| compound | space group | system | theory | calculated smallest direct gap [eV] |
|---|---|---|---|---|
| In3AlN4 | Pc, #7 | +2% (001) biaxial strain | DFT (PBE) | 0.253 |